First-principles data

compound & symmetry & system & method & remark & Sharvin conductance per unit width [G₀/nm] & ballistic conductance per unit area [×10¹⁵ S/m²] & ballistic conductance per unit area relative to bulk & CRTA conductivity divided by the bulk value at identical τ \\
\hline
Nb & Im-3m & free-standing 0.23 nm thick (110) film, 1 atomic layer, 300 K, current along [1-1-1] & r²SCAN & not checked against measurements & 7.32 & 2.42 & 1.31 & 1.42 \\